B6C (R-3m), Ge-for-C substitution, 1 out of 8
functional: r2SCAN
DOS near EF (about ±0.4 eV): 0.113 states/eV per atom

MgTi4Rh5 (P4/mmm), (110) surface, 8.8 Å film
functional: optPBE-vdW
remark: doubtful: it includes the strain energy of another functional's geometry
specific surface energy: 1.7 J/m^2